DFT results

| Crystal | Symmetry | Case | Theory | Remark | Result |
|---|---|---|---|---|---|
| tetragonal Cu1 Ga1 Mn1 O4 Zn1 | I$\bar{4}$ | - | HSEsol | - | calculated min. direct gap 0.68 eV; D$_{calc}$ 5.56 g cm⁻³; E$_{compound}$ − E$_{competing}$ phases 154 meV per atom |
| hexagonal Sn$_{2}$C (tin carbide) | P$\bar{6}$m2 | no spin | r²SCAN | - | ΔH$_{f}$ 0.1 eV/atom |
| Ti2Nb8Te3Se13 | P3m1 | - | r²SCAN | - | D$_{calc}$ 6.65 g cm⁻³; E$_{compound}$ − E$_{competing}$ phases 12 meV per atom; E$_{coh}$ per atom 4.90 eV/atom; density of states at the Fermi level 0.28 per eV per atom |
| hexagonal CoS (cobalt(II) sulfide) | P6$_{3}$mc | double counting: fixed, bands: r2scan, kelvin: 600 | r2SCAN+DMFT at 600 K with a fixed double counting | - | magnetic-ion contribution to the states at the poorer edge of the DMFT gap (0 if there is no gap or a wide band sets it) 0.00 % |
| VRuAs | F-43m | - | r²SCAN | - | K$_{0}$ 198 GPa |
| PtSnO | P-1 | - | r2SCAN+rVV10 | - | ΔH$_{f}$ -1.1 eV/atom |
| orthorhombic B1 Ge1 Mn1 O5 | Pnnm | - | r2SCAN+U | - | ΔH$_{f}$ -2.1 eV/atom |
| Cu4Mn3FeIn8O20 | Pm | - | r2SCAN+U | - | net magnetic moment μ 0.0 μ_B/atom |
| rhombohedral TiIrF$_{5}$ (titanium iridium fluoride) | R$\bar{3}$ | - | r2SCAN+U | - | ΔH$_{f}$ -2.7 eV/atom |
| triclinic V$_{4}$Mo$_{2}$O$_{13}$ (vanadium molybdenum oxide) | P1 | - | r2SCAN+U | the magnetic order is undecided | net magnetic moment μ 0.3 μ_B/atom |
| rhombohedral Ca-Nd-Co compound CaNdCo$_{2}$ | R3m | - | r²SCAN | - | modulus of rigidity (G) 18 GPa; E-modulus 47 GPa |
| monoclinic Ca2 Li3 O6 Sb1 | C2/m | - | r²SCAN | - | modulus of rigidity (G) 46 GPa; E-modulus 116 GPa |